DFT results

According to ωB97X-D3(BJ), gaseous Al(OSiH2OSiH2CH3)(CH3)2 has a total dipole moment of 1.84 D.
At the PBE0-D3(BJ) level, gaseous SiF(CH3)3 shows a total dipole moment of 1.84 D, a HOMO level of -8.59 eV, a calculated HOMO-LUMO gap of 8.31 eV, a ZPVE of 297.4 kJ mol⁻¹ and a standard molar entropy at 298 K of 352 J/(mol K).
At the ωB97M-V without VV10//ωB97X-D3(BJ) level, gaseous GeHBr3 (name: tribromogermane) shows a permanent dipole moment of 1.17 D.
According to PBE0-D3(BJ), gaseous [GaH2Et]2 has a permanent dipole moment of 0.00 D, an energy of the highest occupied molecular orbital of -7.54 eV, a calculated HOMO–LUMO gap of 6.97 eV, an E_ZPE of 419.1 kJ mol⁻¹, a standard molar entropy at 298 K of 433 J/(mol K) and a harmonic frequency of the mode with the highest IR intensity of 1307 cm-1.
According to PBE0-D3(BJ), gaseous Ru(hfac)2 (hfac: hexafluoroacetylacetonato) has a permanent dipole moment of 0.01 D, an energy of the highest occupied molecular orbital of -6.95 eV, a calculated HOMO–LUMO gap of 3.36 eV, an E_ZPE of 356.6 kJ mol⁻¹, a standard molar entropy at 298 K of 708 J/(mol K) and a harmonic frequency of the mode with the highest IR intensity of 1208 cm-1.
At the scalar-relativistic r²SCAN level, an isolated Be⁰–Ni⁰ atom pair (lowest electronic state found, positive if the Ni end is positive) shows a dipole moment function μ(R) at R = 0.35 Å of -0.82 D, a dipole moment function μ(R) at R = 0.4 Å of -1.07 D, a dipole moment function μ(R) at R = 0.45 Å of -1.34 D, a dipole moment function μ(R) at R = 0.5 Å of -1.62 D, a dipole moment function μ(R) at R = 0.6 Å of -2.11 D and a dipole moment function μ(R) at R = 0.7 Å of -4.66 D.
At the PBE0-D3(BJ) level, gaseous AlHBr2 shows a total dipole moment of 0.86 D, a HOMO level of -8.63 eV, a calculated HOMO-LUMO gap of 6.99 eV, a ZPVE of 23.9 kJ mol⁻¹ and a standard molar entropy at 298 K of 311 J/(mol K).
According to PBE0-D3(BJ), gaseous MgCp(OSiMe3) has a permanent dipole moment of 2.20 D, an energy of the highest occupied molecular orbital of -7.09 eV, a calculated HOMO–LUMO gap of 6.41 eV, an E_ZPE of 522.0 kJ mol⁻¹, a standard molar entropy at 298 K of 485 J/(mol K) and a harmonic frequency of the mode with the highest IR intensity of 1088 cm-1.
At the ωB97M-V without VV10//ωB97X-D3(BJ) level, gaseous GeMe3(OSiMe3) (name: trimethyl(trimethylsiloxy)germane) shows a permanent dipole moment of 1.36 D.
At the ωB97M-V without VV10//ωB97X-D3(BJ) level, gaseous thd (name: the neutral radical of the 2,2,6,6-tetramethyl-3,5-heptanedionato ligand) shows a permanent dipole moment of 2.76 D.
At the PBE0-D3(BJ) level, gaseous AlMe3(NH3) shows a permanent dipole moment of 4.84 D, an energy of the highest occupied molecular orbital of -6.78 eV, a calculated HOMO–LUMO gap of 5.91 eV, an E_ZPE of 380.4 kJ mol⁻¹, a standard molar entropy at 298 K of 401 J/(mol K) and a harmonic frequency of the mode with the highest IR intensity of 749 cm-1.
According to scalar-relativistic r²SCAN, an isolated As⁰–Ir⁰ atom pair (lowest electronic state found, positive if the Ir end is positive) has a dipole moment function μ(R) at R = 0.8 Å of -2.41 D, a dipole moment function μ(R) at R = 0.9 Å of -1.63 D, a dipole moment function μ(R) at R = 1 Å of -0.73 D, a dipole moment function μ(R) at R = 1.1 Å of -1.91 D, a dipole moment function μ(R) at R = 1.2 Å of -1.95 D and a dipole moment function μ(R) at R = 1.3 Å of -1.34 D.